At the optB86b-vdW level, Cd2ZnO3 (P-6m2) shows an enthalpy of formation of -1.19 eV atom⁻¹.

At the LDA level, GaSbSTe2 (R3m) shows an enthalpy of formation of -0.23 eV atom⁻¹.

According to PBE, LuCdSn (F-43m) has an enthalpy of formation of -0.13 eV atom⁻¹.

According to PBE, Ta6CN2 (P-31c) has an enthalpy of formation of -0.85 eV atom⁻¹.

According to LAK, CdSnO2 (I4mm) (remark: doubtful: it includes the strain energy of another functional's geometry) has an enthalpy of formation of -1.46 eV atom⁻¹.

According to PBEsol, Ga5B2N7 (R3m) has an enthalpy of formation of -0.52 eV atom⁻¹.

At the LDA level, YInN2 (R-3m) shows an enthalpy of formation of -1.06 eV atom⁻¹.

According to PBEsol, Pt7Si4 (Imm2) has an enthalpy of formation of -0.59 eV atom⁻¹.

According to PBE, LiInSi2O6 (Pmm2) (remark: doubtful: it includes the strain energy of another functional's geometry) has an enthalpy of formation of -2.11 eV atom⁻¹.

At the RPBE+D3 level, Bi2SbTe3 (P3m1) (remark: doubtful: it includes the strain energy of another functional's geometry) shows an enthalpy of formation of -0.16 eV atom⁻¹.

According to PW91, MoReTe4 (P-6m2) (remark: doubtful: it includes the strain energy of another functional's geometry) has an enthalpy of formation of -0.04 eV atom⁻¹.

According to PBE, ordered Si0.5Ge0.5 (P6_3/mmc) has an enthalpy of formation of 0.35 eV atom⁻¹.

According to SevenNet-l3i5 (machine-learned potential), CoCu (R-3m) has an enthalpy of formation of 0.12 eV atom⁻¹.

At the PET-OMat-S (machine-learned potential) level, Cd3Hg3S5Te (P3m1) shows an enthalpy of formation of -0.33 eV atom⁻¹.

According to r2SCAN, CrFeSb2 (P-3m1) (remark: doubtful: it includes the strain energy of another functional's geometry) has an enthalpy of formation of 0.11 eV atom⁻¹.

At the PBEsol level, TlInAs2 (P4/mmm) shows an enthalpy of formation of 0.11 eV atom⁻¹.

At the PET-OMat-S (machine-learned potential) level, antiperovskite Mn3GaC (Pm-3m) shows an enthalpy of formation of -0.18 eV atom⁻¹.

At the SevenNet-0 (machine-learned potential) level, Nb2TeC (Imm2) (remark: doubtful: it relaxed to a cell whose proportions differ from the given one's by over 8%) shows an enthalpy of formation of -0.16 eV atom⁻¹.

According to PET-MAD-S 1.6 (machine-learned potential), NaHgH3 (Pm-3m) has an enthalpy of formation of 0.16 eV atom⁻¹.

At the PBEsol level, Cs2InCuO2 (C2/m) shows an enthalpy of formation of -0.79 eV atom⁻¹.

At the PBE+D3(BJ) level, β-titanium trichloride shows an enthalpy of formation of -1.70 eV atom⁻¹. When TiCl3 (BiI3 type, R-3) is measured, the formation enthalpy is -172.5 kcal/mol (298 K).

According to PBE, La12Ni6Cd (Im-3) has an enthalpy of formation of -0.28 eV atom⁻¹.

At the PET-MAD-S 1.6 (machine-learned potential) level, Mg2TlAlBr8 (Cmmm) shows an enthalpy of formation of -1.40 eV atom⁻¹.

At the PBE level, WTaN2 (P3m1) (remark: doubtful: it includes the strain energy of another functional's geometry) shows an enthalpy of formation of -0.34 eV atom⁻¹.

At the r2SCAN level, Mg2Cd2SeTe3 (Amm2) (remark: doubtful: it includes the strain energy of another functional's geometry) shows an enthalpy of formation of -0.86 eV atom⁻¹.

At the PBEsol level, Ca2VGeO6 (P4/mmm) shows an enthalpy of formation of -2.58 eV atom⁻¹.

According to PBEsol, NiLiSe2S2 (P2/m) has an enthalpy of formation of -0.45 eV atom⁻¹.

According to PBEsol, L12 TaRh3 (Pm-3m) has an enthalpy of formation of -0.62 eV atom⁻¹.

At the PBE level, In2GaP3 (Imm2) (remark: doubtful: it includes the strain energy of another functional's geometry) shows an enthalpy of formation of -0.29 eV atom⁻¹.

According to PBE, HfSiGe2 (P3m1) has an enthalpy of formation of 0.29 eV atom⁻¹.

According to LDA, Sc3B5N8 (P3m1) has an enthalpy of formation of -0.70 eV atom⁻¹.

At the MACE-MPA-0+D3(BJ) (machine-learned potential) level, PbZn2I6 (R3m) shows an enthalpy of formation of -0.83 eV atom⁻¹.